Relaxed structures from a DFT study of the aqueous cleavage of the Si-N bond of Si(NH2)3-NH2 (a cluster model of silicon nitride) by HF; 6 further explicit waters

They can include metastable forms and fragments. Learned potentials proposed many of the starting structures.

The reactants' complex (1 F, 21 H, 4 N, 6 O and 1 Si atoms, singlet), relaxed in B3LYP-D4 in a continuum of water:
33
pbc="F F F"
N -1.568 0.195 3.025
Si -1.352 -0.381 1.454
N -2.151 -1.867 1.272
N -1.56 0.956 0.394
N 0.372 -0.883 1.075
F 0.752 -1.502 -1.511
O -0.8 0.338 -2.52
O 1.006 2.434 -2.217
O 2.531 1.045 1.096
O 0.526 2.903 0.519
O -1.064 -3.401 -1.203
O 2.726 0.319 -1.511
H -1.355 1.152 3.293
H -1.657 -0.424 3.827
H -3.136 -1.948 1.514
H -1.902 -2.487 0.496
H -2.417 1.493 0.531
H -1.438 0.782 -0.609
H 0.65 -1.701 1.629
H 1.08 -0.145 1.262
H 2.055 -0.406 -1.54
H -0.229 -0.416 -2.21
H -1.178 0.058 -3.366
H 0.31 1.766 -2.411
H 0.831 2.7 -1.285
H 3.361 1.027 1.595
H 2.752 0.767 0.167
H 1.29 2.372 0.83
H -0.229 2.263 0.551
H -0.6 -4.231 -1.02
H -0.346 -2.735 -1.351
H 2.228 1.105 -1.838
H 0.51 -1.15 0.06

The products' complex (1 F, 21 H, 4 N, 6 O and 1 Si atoms, singlet), relaxed in B3LYP-D4 in a continuum of water:
33
pbc="F F F"
N 2.204 1.294 -0.916
Si 0.768 1.711 -0.037
N 1.574 1.04 1.623
N 0.07 2.618 -1.665
N -2.651 -2.998 0.306
F 0.704 3.2 0.687
O 1.918 -1.897 1.474
O -1.639 0.163 2.419
O -0.525 0.779 0.095
O -0.192 -1.844 -0.209
O 1.673 -1.274 -2.208
O -2.716 0.725 -1.367
H 3.057 1.052 -0.414
H 2.446 1.792 -1.77
H 0.922 1.165 2.404
H 2.442 1.513 1.89
H 0.648 3.397 -1.999
H -0.037 1.967 -2.448
H -3.172 -2.395 0.948
H -2.614 -3.923 0.741
H -3.227 -3.094 -0.534
H 2.682 -2.152 0.936
H 1.138 -1.979 0.864
H -1.207 0.397 1.545
H -1.298 -0.718 2.629
H 1.879 -0.403 -1.794
H -3.436 0.855 -0.734
H -1.072 -2.288 -0.029
H 1.775 0.024 1.577
H 0.977 -1.634 -1.616
H -0.862 3.001 -1.483
H -0.351 -0.862 -0.101
H -1.879 0.768 -0.813

An intermediate (1 F, 21 H, 4 N, 6 O and 1 Si atoms, singlet), relaxed in B3LYP-D4 in a continuum of water:
33
pbc="F F F"
N 1.304 0.415 -0.085
Si -0.179 0.952 1.142
N -1.148 -0.371 0.511
N -0.226 2.497 0.312
N 0.886 0.627 2.504
F -1.467 1.412 2.188
O -3.214 0.247 -1.243
O 0.308 0.249 -2.903
O -1.468 2.176 -2.2
O 1.839 -2.51 0.333
O 0.895 -2.134 2.861
O 0.195 -2.42 -1.956
H 2.118 1.031 -0.006
H 1.639 -0.542 0.099
H -1.781 -0.775 1.2
H -0.674 -1.133 0.029
H -0.722 3.239 0.803
H 0.65 2.875 -0.046
H 1.89 0.758 2.379
H 0.611 1.059 3.385
H 1.021 0.43 -1.077
H -3.302 -0.523 -1.825
H -0.023 -2.433 2.952
H -0.339 0.988 -2.75
H 0.855 0.52 -3.654
H -1.057 2.338 -1.305
H -2.205 1.557 -1.992
H -2.459 0.017 -0.623
H 2.684 -2.982 0.367
H 0.837 -1.135 2.784
H 1.506 -2.478 1.266
H 0.784 -2.456 -1.174
H 0.241 -1.494 -2.274

An intermediate (1 F, 21 H, 4 N, 6 O and 1 Si atoms, singlet), relaxed in B3LYP-D4 in a continuum of water:
33
pbc="F F F"
N -1.136 2.225 -1.263
Si -0.72 1.357 0.207
N 0.252 2.044 1.496
N -1.194 -0.33 0.328
N 0.985 0.79 -0.675
F -2.183 1.837 0.977
O 1.231 -0.042 3.127
O -2.097 0.207 -2.953
O 0.372 -1.124 -2.994
O 0.725 -2.761 -0.732
O 2.32 -1.302 0.993
O -1.09 -1.522 2.832
H -0.384 2.604 -1.837
H -1.859 2.937 -1.163
H 1.162 2.436 1.255
H 0.878 0.726 2.596
H -2.201 -0.47 0.242
H -0.728 -1.012 -0.268
H 1.534 0.137 -0.095
H 1.6 1.582 -0.883
H -0.233 2.702 2.105
H 0.447 -0.632 3.203
H -0.538 -0.748 -2.987
H -2.289 0.602 -3.816
H -1.803 0.971 -2.375
H 0.42 -1.741 -2.231
H 0.822 0.302 -1.568
H 1.154 -3.605 -0.938
H 1.333 -2.308 -0.101
H 3.276 -1.422 1.095
H 1.999 -0.881 1.836
H -1.114 -1.099 1.921
H -0.941 -2.465 2.665
